DFT results

| compound | space group | system | method | remark | result |
|---|---|---|---|---|---|
| HP2-SiS2 | P21/c | Au substituting for Si (site 3 of 3), 1 in 12 | mTASK | - | net spin magnetic moment per cell 1 Bohr magnetons; maximum local spin moment 0.235 Bohr magnetons |
| I4 Ti1 Zr1 | - | Nb on the Zr site in a sheet, substituted fraction x = 1/6 | HISS | - | net spin magnetic moment per cell 1 Bohr magnetons; maximum local spin moment 1.582 Bohr magnetons |
| Mg3N2 | Ia-3 | Ge substituting for N (site 2 of 2), 1 in 16 | r²SCAN | - | net spin magnetic moment per cell 1 Bohr magnetons; maximum local spin moment 0.258 Bohr magnetons |
| double perovskite NaLa2IrO6 | - | neutral Li interstitial, 40 atoms per supercell | r²SCAN | - | net spin magnetic moment per cell 7 Bohr magnetons; maximum local spin moment 0.928 Bohr magnetons |
| hexagonal YGaO3 | P63cm | Cd substituting for Ga, 1 in 6 | EV93 | - | net spin magnetic moment per cell 1.01 Bohr magnetons; maximum local spin moment 0.158 Bohr magnetons |
| arsenic monosulfide | #19 | P on the S site (site 1 of 2), substituted fraction x = 1/16 | TM | - | net spin magnetic moment per cell 1 Bohr magnetons; maximum local spin moment 0.309 Bohr magnetons |
| Ca3 O1 Si1 | #74 | Cr on the Ca site (10-fold site), Cr doping level: 16.7% | r²SCAN | - | net spin magnetic moment per cell 4.016 Bohr magnetons; maximum local spin moment 3.354 Bohr magnetons |
| triclinic niobium trisulfide | - | Mn on the Nb site (site 2 of 2), substituted fraction x = 1/8 | r2SCAN+rVV10 | - | net spin magnetic moment per cell 4.001 Bohr magnetons; maximum local spin moment 3.850 Bohr magnetons |
| Ni2SiO4 | Fd-3m | Li substituting for Ni, 1 in 8 | r²SCAN | - | net spin magnetic moment per cell 13.06 Bohr magnetons; maximum local spin moment 1.640 Bohr magnetons |
| rhombohedral potassium niobate | #160 | Ni on the Nb site, Ni doping level: 11.1% | PBEsol | doubtful | net spin magnetic moment per cell 0.995 Bohr magnetons |
| Au1 Cs2 Cu1 I6 | #139 | neutral vacant I site (6-fold site), 30 atoms per supercell | AM05 | - | net spin magnetic moment per cell 1 Bohr magnetons; maximum local spin moment 0.247 Bohr magnetons |
| copper zinc silicon selenide | #31 | Fe on the Cu site, substituted fraction x = 1/8 | r²SCAN | - | net spin magnetic moment per cell 3 Bohr magnetons; maximum local spin moment 2.773 Bohr magnetons |